Simulation summary

Compound & Symmetry & Functional & Result \\
\hline
V5O9 & No. 2 & DFT-r2SCAN & average surface energy of the equilibrium crystal shape 0.72 J m⁻²; area fraction of the dominant facet family in the Wulff shape 34 %; Wulff shape flatness 1.5; elongation of the equilibrium crystal shape 1.13; sphericity of the equilibrium crystal shape 0.87; ΔE_f (5 nm particle) -2.501 eV/atom \\
NaLi5Mo2Te3Se4 & No. 149 & r2SCAN+rVV10 & average surface energy of the equilibrium crystal shape 0.30 J m⁻²; area fraction of the dominant facet family in the Wulff shape 68 %; Wulff shape flatness 4.43; elongation of the equilibrium crystal shape 1; ΔE_f (5 nm particle) -0.852 eV/atom \\